Calculated properties

Calculations on Y3Sc3AsSe5 (Cm) with PET-MAD-S 1.6 (machine-learned potential) yield a Hill shear modulus of 39.80 GPa, a VRH-averaged elastic modulus E of 101.6 GPa, a Hill-averaged Poisson ratio of 0.277, a longitudinal sound velocity vl (polycrystalline) of 4.879 km/s, a shear sound speed (polycrystalline) of 2.710 km/s and a Debye temperature from elastic constants of 319.5 K. Calculations on Ba2SrTi3O9 (Amm2) with rigid-ion Morse (force field) (remark: doubtful) yield a Hill shear modulus of 89.35 GPa, a VRH-averaged elastic modulus E of 227.0 GPa, a Hill-averaged Poisson ratio of 0.270, a longitudinal sound velocity vl (polycrystalline) of 7.041 km/s, a shear sound speed (polycrystalline) of 3.952 km/s and a Debye temperature from elastic constants of 563.1 K. With PET-OMAD-S (machine-learned potential), we obtain for ZrMo2SiC4 (No. 156) a Hill shear modulus of 77.92 GPa, a VRH-averaged elastic modulus E of 206.2 GPa, a C11 of 347.1 GPa, a C12 of 199.6 GPa, a C13 of 112.9 GPa and a C33 of 256.3 GPa. Calculations on Ni2Co3Ga (Cmmm) with PET-OMat-S (machine-learned potential) yield a Hill shear modulus of 67.59 GPa, a VRH-averaged elastic modulus E of 179.5 GPa, a Hill-averaged Poisson ratio of 0.328, a longitudinal sound velocity vl (polycrystalline) of 5.446 km/s, a shear sound speed (polycrystalline) of 2.756 km/s and a Debye temperature from elastic constants of 409.7 K. Calculations on ScCoAlGa (No. 36) with PET-OMat-S (machine-learned potential) yield a Hill shear modulus of 43.86 GPa, a VRH-averaged elastic modulus E of 115.5 GPa, a Hill-averaged Poisson ratio of 0.316, a longitudinal sound velocity vl (polycrystalline) of 5.556 km/s, a shear sound speed (polycrystalline) of 2.880 km/s and a Debye temperature from elastic constants of 382.9 K. With SevenNet-l3i5 (machine-learned potential), we obtain for SrMnSn3 (Pm-3m) (on the lattice of SrMnGa3) a Hill shear modulus of 27.27 GPa, a VRH-averaged elastic modulus E of 75.27 GPa, a C11 of 240.4 GPa, a C12 of 36.44 GPa, a C44 of 6.25 GPa and a Hill-averaged Poisson ratio of 0.380. With PET-MAD-S 1.6 (machine-learned potential), we obtain for Sb3N5 (No. 15) a Hill shear modulus of 35.41 GPa, a VRH-averaged elastic modulus E of 90.19 GPa, a Hill-averaged Poisson ratio of 0.274, a longitudinal sound velocity vl (polycrystalline) of 4.687 km/s, a shear sound speed (polycrystalline) of 2.617 km/s and a Debye temperature from elastic constants of 334.2 K. With PBEsol, we obtain for BaSrCu2S2F2 (P4mm) a Hill shear modulus of 34.72 GPa, a VRH-averaged elastic modulus E of 89.82 GPa, a C11 of 131.7 GPa, a C12 of 34.67 GPa and a C13 of 54.28 GPa.